Computed values

Pt₅Li (space group P4/mmm), using the Pt₅Cu cell parameters by PET-OMat-S (machine-learned potential) -> Voigt–Reuss–Hill shear modulus 46.02 GPa, Hill Young's modulus E_H 122.1 GPa, elastic constant C11 275.0 GPa, elastic constant C12 77.20 GPa, elastic constant C13 103.3 GPa, elastic constant C33 99.48 GPa